compound & symmetry & case & theory & ionization energy [eV] & measured \\
\hline
β-trisilicon tetranitride(0001) surface & P6$_3$/m & 5.8 Å thick layer & PBE0@PBE & 7.46 & - \\
4H-SnS2 & P63mc & sheet, 3 layers & PBEsol+D3(BJ) & 6.66 & SnS2 (P-3m1): ionisation energy 6.44 eV (single crystal, 300 K, slight surface contamination, possible band bending, XPS) \\